Computed values

Au₅Cu (space group P4/mmm), (1 1 0) face, t_film = 6.1 Å; HSE (remark: doubtful); density of states within about 0.2 eV of the Fermi energy: 0.277 states/eV per atom
HfZr₂Ga₂ (space group P4/mbm); GGA-PBEsol; density of states within about 0.2 eV of the Fermi energy: 1.084 states/eV per atom; G_H: 75.61 GPa; VRH Young's modulus: 188.9 GPa; elastic tensor component C11: 226.1 GPa; elastic tensor component C12: 69.49 GPa; elastic tensor component C13: 93.32 GPa
Ta₃WMo₂ (space group P4/mmm); HSE; density of states within about 0.2 eV of the Fermi energy: 0.639 states/eV per atom
NbV₃Te₈ (space group R-3m), sheet, 1 ML; rVV10; density of states within about 0.2 eV of the Fermi energy: 0.595 states/eV per atom; spin polarization ratio near the Fermi energy: 35.36 %; highest spin moment of any atom: 1.247 μ_B